hybrid DFT (HSE06) run on sodium indium tungstate (P2/c, #13) finished: low-frequency dielectric constant = 12
PBE0 run on Ba2Sc2O5 (Pbam) finished: low-frequency dielectric constant = 18
r²SCAN+rVV10 run on magnesium metaborate (C2/c, #15) finished: low-frequency dielectric constant = 8
r²SCAN0 run on Ba2ZnTeO6 (Fm-3m, #225) finished: low-frequency dielectric constant = 17
r²SCANh run on Mg2GeSiN4 (Pmn21) finished: low-frequency dielectric constant = 8
r²SCAN+rVV10 run on BaCaF4 (Cmc2_1, #36) finished: low-frequency dielectric constant = 9
DFT (r2SCAN) run on moganite (silica) finished: low-frequency dielectric constant = 4; vs experimental value: SiO2 (phase not stated): static permittivity 4 (298 K)
r²SCANh run on KLuO2 (R-3m, #166) finished: low-frequency dielectric constant = 13
r²SCAN, with HSE06's ε∞ run on orthorhombic lithium superoxide finished: low-frequency dielectric constant = 7
DFT (r2SCAN) run on wurtz-stannite copper zinc silicon sulfide finished: low-frequency dielectric constant = 9
r²SCANh run on BaHgS2 (Pmc2_1, #26) finished: low-frequency dielectric constant = 14
DFT (r2SCAN) run on calcite CaCO3 (R-3c) finished: low-frequency dielectric constant = 8; vs experimental value: static permittivity 8 (calcite, 300 K)
hybrid DFT (HSE06) run on PbDy2Te4 (P2/m, #10) finished: low-frequency dielectric constant = 28
r²SCANh run on gallium(III) telluride (Cc, #9) finished: low-frequency dielectric constant = 12
r²SCANh run on SrZn2O3 (Immm) finished: low-frequency dielectric constant = 20
r²SCAN+U, with PBEsol+U's ε∞ run on Li4FeSbO6 (C2, #5) finished: low-frequency dielectric constant = 18
r²SCAN+U, with HSE06's ε∞ run on TiV3O9 (Cc, #9) finished: low-frequency dielectric constant = 28
r²SCANh run on cesium tetraperoxotungstate (P2_1/c, #14) finished: low-frequency dielectric constant = 6
r²SCANh run on Tl2MoO4 (C2) finished: low-frequency dielectric constant = 20
r²SCANh run on calcium metavanadate (C2/m, #12) finished: low-frequency dielectric constant = 11; vs experimental value: static permittivity 10.2 (monoclinic, ceramic, microwave frequency, 95.5% dense)
r²SCAN+rVV10 run on chalcopyrite zinc silicon arsenide (I-42d, #122) finished: low-frequency dielectric constant = 12
HSE06+D3 run on AgScS2 (R3m, #160) finished: low-frequency dielectric constant = 15
DFT (r2SCAN) run on Pb2Ti3O8 (C2/m, #12) finished: low-frequency dielectric constant = 62
hybrid DFT (HSE06) run on beta-tellurium trioxide finished: low-frequency dielectric constant = 12
r²SCANh run on WSb14O24 (P1) finished: low-frequency dielectric constant = 9
r²SCANh run on Mg2ZnTe3 (Cc, #9) finished: low-frequency dielectric constant = 8
r²SCANh run on CuGaTeS (Cc, #9) finished: low-frequency dielectric constant = 11
DFT (r2SCAN) run on CaAl2O4 (Fd-3m) finished: low-frequency dielectric constant = 10
r²SCANh run on SrCa4O5 (C2/m, #12) finished: low-frequency dielectric constant = 15
r²SCANh run on Sr2SiS4 (P2_1, #4) finished: low-frequency dielectric constant = 14
r²SCAN, with HSE06's ε∞ run on ZrVO4 (P2/c, #13) finished: low-frequency dielectric constant = 25
r²SCAN+U, with HSE06's ε∞ run on Ca5CuO6 (C2/m, #12) finished: low-frequency dielectric constant = 22